DFT results

Crystal, Symmetry, Theory, Remark, Result
Ni2Sc2O5, Cmcm, r2SCAN+U, -, net spin moment 0.00 Bohr magnetons per atom
BaTi4Cu2, P4/nmm, r²SCAN, the magnetic order is undecided, largest local moment 0.10 μB; μ_0M 0.02 T; magnitude of the spin polarisation P at the Fermi energy 1 %
GdIrO3, Cmcm, r²SCAN, -, largest local moment 6.84 μB; μ_0M 0.00 T; FM stabilisation energy against the most favourable competing order -1 meV per magnetic atom
Cu5Si2S, Cmcm, r²SCAN, -, crystallographic density D_x 5.93 g cm⁻³; formation energy with respect to competing phases 150 meV per atom; cohesive energy per atom 4.03 eV atom⁻¹; density of states at the Fermi level 0.22 per eV per atom
Th3Ir2Ga2, Immm, r2SCANh, -, ΔH_f -0.93 eV atom⁻¹
BePtSe3, P6_3/mmc, r2SCAN+rVV10, -, calculated energy band gap 1.08 eV
Cu3NiO6, C2/m, HSE06, -, calculated direct gap E_g^dir 1.82 eV; crystallographic density D_x 5.49 g cm⁻³
HfNiAs2, P-6m2, r2SCAN+rVV10, -, crystallographic density D_x 9.61 g cm⁻³; formation energy with respect to competing phases 40 meV per atom; cohesive energy per atom 5.16 eV atom⁻¹; density of states at the Fermi level 0.42 per eV per atom
Mg7Al22O40, Cm, r²SCAN, -, modulus of elasticity in shear 112 GPa; E-modulus 284 GPa
LiAgFe2S4, Pc, r²SCAN, -, crystallographic density D_x 3.62 g cm⁻³; formation energy with respect to competing phases 0 meV per atom; cohesive energy per atom 3.90 eV atom⁻¹
BeMoN2, R3m, AFQMC on cohesion (with the RPA's size correction), -, cohesive energy from auxiliary-field quantum Monte Carlo 5.86 eV atom⁻¹; fraction of the cohesive energy due to electron correlation 61 %
HfIr3B2, P6/mmm, r²SCAN, -, average volume per atom 12.8 Å^3/atom
La4Fe5Ru, C2/m, r²SCAN, -, net spin moment 0.00 Bohr magnetons per atom
KCrTe2, Fd-3m, r2SCAN+rVV10, -, ΔH_f -0.74 eV atom⁻¹
VZnC, C2/m, r²SCAN, -, average volume per atom 11.0 Å^3/atom
RaMn2N2, I4/mmm, r²SCAN, -, crystallographic density D_x 7.91 g cm⁻³; formation energy with respect to competing phases 22 meV per atom; cohesive energy per atom 4.08 eV atom⁻¹
BeCN2, Pbcm, r²SCAN, -, average volume per atom 9.3 Å^3/atom
Cu3Ge2Sb5, P1, r2SCAN+rVV10, -, average volume per atom 22.6 Å^3/atom
Au2MoS4, C2/m, r2SCAN+rVV10, -, calculated direct gap E_g^dir 0.98 eV
YMn2IrPd2, Pmmm, r²SCAN, -, ΔH_f -0.60 eV atom⁻¹
Hg2TeI2, I-42d, r2SCAN+rVV10, -, net spin moment 0.00 Bohr magnetons per atom
Co2Sc2Se5, Cmc21, r2SCAN+rVV10, -, net spin moment 0.00 Bohr magnetons per atom
W2MnB2, P4/mbm, r²SCAN, -, modulus of elasticity in shear 207 GPa; E-modulus 510 GPa
CuIn2Si2N5, Cmc2_1, r2SCAN+rVV10, -, net spin moment 0.00 Bohr magnetons per atom